First-principles data

adsorbate-free Rh (111) facet, surface Rh atom (bonded to 9 Rh, and to Cl of the adsorbate; 0.1 Å above the adsorbate-free surface's top heavy atom; one of 5 alike) beside reacted BCl3 (split into BCl2 (on Rh) and Cl (on Rh)), adsorption density 1.01 nm⁻²
functional: RPBE ΔSCF on r2SCAN+rVV10 geometries
remark: its lab check passed, but had no case like this; other products may be lower
Rh 3d5/2 XPS peak position on a Fermi-referenced binding-energy scale calibrated with one measured line: 306.87 eV
Rh 3d5/2 BE shift from the substrate signal: -0.35 eV